## MoO$_2$ [Pa$\bar{3}$, #205], same cell size and shape as RuO$_2$
MACE-MPA-0 (machine-learned potential) results
aggregate compressional wave velocity V$_P$: 8.686 km/s
polycrystalline shear wave velocity: 3.933 km/s
Debye temperature (elastic): 612.2 K

## Au$_2$Rb$_5$KBr$_4$ [C2/m, #12]
HSE06 results
remark: doubtful
directionally averaged hole effective mass (harmonic mean): 2.273 m_0